| compound | symmetry | case | method | remark | lattice thermal conductivity κL at 300 K including only the force-constant perturbation of the defect [W/m·K] |
|---|---|---|---|---|---|
| 3C-SiC | F-43m | Te on C's site, charge +1, 1 unpaired electron, no free-carrier scattering, 1e20 defects/cm³ | r2SCAN + T-matrix and Boltzmann transport | this method missed its lab check on dopants that give free carriers; the defect's scattering is probably a little low; leaves out scattering by the defect's spin or reorientation; may not be converged in the phonon mesh | 307 |